Simulation summary

With r²SCAN+rVV10, we obtain for SrAu2Sb2 in P21/m a formation energy of -0.57 eV per atom.